Computed values

CaCuScS3 in P21/m by r2SCAN => gap slope with pressure -15.9 meV/GPa, theoretical gap slope with log volume 1.08 eV, theoretical least direct gap slope with log volume 0.89 eV, hydrostatic bulk modulus 67.8 GPa
C<sub>4</sub>H<sub>15</sub>NO<sub>12</sub>Si<sub>5</sub> in P2<sub>1</sub> by r2SCAN+rVV10 => gap slope with pressure 149 meV/GPa, theoretical gap slope with log volume -5.04 eV, theoretical least direct gap slope with log volume -5.06 eV, hydrostatic bulk modulus 33.8 GPa